Simulation summary

According to r2SCAN + T-matrix and Boltzmann transport, phosphorus-site bismuth in zinc blende indium(III) phosphide (F-43m, cubic) (with 1 × 10²⁰ cm⁻³ of charge-neutral defects) (remark: this method missed its lab check) has a phonon heat conductivity at a temperature of 200 K of 29.6 W m-1 K-1, a phonon heat conductivity at a temperature of 400 K of 17.4 W m-1 K-1 and a phonon heat conductivity at a temperature of 600 K of 12.2 W m-1 K-1.
According to r2SCAN+rVV10//rev-vdW-DF2, the (10-10) surface plane of WAl₅ (P6₃22, hexagonal) (outer planes as cut: Al4/Al3W/Al3W/Al4 at depths of 0.0/1.4/2.8/4.2 Å) (remark: not checked against measurements) has a specific surface energy (at mid-range chemical potentials) of 1.68 J/m2.
According to HISS, oxygen vacancy in amorphous indium–gallium oxide (In:Ga atomic ratio 1:1) (simulation cell of 180 atoms, sample ID 3) (remark: a learned potential made the glass; not checked against measurements; the highest saddle's energy is only estimated; corrected for the glass's own relaxation) has a long-range Em from the lowest-energy site in the +2 charge state of 1.83 eV.
At the optB88-vdW//rev-vdW-DF2 level, Al(CH₃)₂BrCl/Al₃Sc(111) with mixed Al/Sc termination (remark: the same calculation in rev-vdW-DF2 missed its lab check) shows a formation energy E_f with respect to solid aluminum and gaseous HBr, CH₄, HCl and H₂ of -3.12 eV.
At the r2SCAN level, SrPtGe3 (I4mm) (r2SCAN structure) shows a product of bulk resistivity and electron mean free path for current along a, with constant mean free path of 16.4 ×10⁻¹⁶ Ω m², a resistivity–mean free path product for transport along c, constant-λ approximation of 20.4 ×10⁻¹⁶ Ω m² and a ρλ (constant λ, from direction-averaged σ) of 17.6 ×10⁻¹⁶ Ω m².
At the r2SCAN-D4//ωB97X-D3(BJ) level, the gas-phase dissociative ionization e⁻ + CuCl(C2Me2) → Cu(C2Me2) + Cl⁺ + 2 e⁻ (C2Me2: 2-butyne) (remark: not checked against measurements) shows a minimum energy thermochemically required for the reaction at 0 K of 18.20 eV.
According to optB88-vdW//r2SCAN+rVV10, MoCl5 adsorbed on a full inhibitor layer of aniline (bound by aniline + OH* → C6H6N* + H2O; 4.2 per nm²) on amorphous HfO₂ with 6.7 OH/nm² (1.19 nm² supercell) (remark: not checked against measurements; one patch of a glass that a learned potential made; the adsorbed precursor is ionized, so this holds only at about one per cell) has an adsorption energy of the intact molecule, negative when bound of -0.99 eV.
At the HSE06-D3(BJ)//r2SCAN+rVV10 level, an inhibitor layer of phenol (bound by phenol → C6H5O* + H*, opening a bond of the surface) on a-Si₃N₄ with 4.3 NH₂/nm² and 4.3 NH/nm² (1.16 nm² supercell) (remark: r2SCAN+rVV10 missed its lab check on layers' densities and losses; one patch of a glass that a learned potential made; sensitive to the site; the slab has a lower form) shows a coverage at saturation, defined by site exhaustion or by further molecules gaining over 0.6 eV less than the first of 1.7 molecules per nm².